Computed values

| formula | symmetry | theory | DOS near EF (about ±0.4 eV) [states/eV per atom] | electron spin polarization in an energy window around EF [%] | maximum local spin moment [μ_B] |
|---|---|---|---|---|---|
| TaNb3Co8 | R3m | PBEsol | 1.535 | -8.23 | 0.356 |